Calculated properties

Calculations on cubic VRu2Si (space group No. 225) (at 5 GPa) with LAK (remark: not the ground state) yield a magnetic moment per atom of 0.25 μB per atom.